Computed values

formula	space group	theory	ΔE_f [eV per atom]
Mo2Fe3Si	P63/mmc, no. 194	r2SCAN meta-GGA	-0.18
Mn2Sn(PO4)3	R-3c, no. 167	r2SCAN+U	-2.23